Kr–Cs pair (neutral atoms, isolated), lowest-energy state found, μ > 0 for Cs(δ+) polarity | scalar-relativistic r2SCAN | permanent dipole moment (PDM) at R = 1.3 Å: 0.54 D | permanent dipole moment (PDM) at R = 1.4 Å: 0.79 D | permanent dipole moment (PDM) at R = 1.5 Å: -0.30 D | permanent dipole moment (PDM) at R = 1.6 Å: -1.33 D | permanent dipole moment (PDM) at R = 1.8 Å: -0.56 D | permanent dipole moment (PDM) at R = 2 Å: 0.10 D
gaseous Cu(CH3O) | ωB97X-D3(BJ) | μ: 4.35 D
gaseous [In(OiPr)3]2 | PBE0-D3(BJ) | μ: 0.34 D | E_HOMO: -7.19 eV | calculated HOMO-LUMO energy gap: 6.14 eV | zero-point vibrational energy: 1544.3 kJ/mol | standard molar entropy at 298 K: 945 J/(mol K) | harmonic IR peak position of the most intense band: 1003 cm^-1
Ni–Hg pair (neutral atoms, isolated), lowest-energy state found, μ > 0 for Hg(δ+) polarity | scalar-relativistic r2SCAN | permanent dipole moment (PDM) at R = 0.8 Å: 3.58 D | permanent dipole moment (PDM) at R = 0.9 Å: 0.94 D | permanent dipole moment (PDM) at R = 1 Å: 1.16 D | permanent dipole moment (PDM) at R = 1.1 Å: 0.73 D | permanent dipole moment (PDM) at R = 1.2 Å: 1.96 D | permanent dipole moment (PDM) at R = 1.3 Å: 0.76 D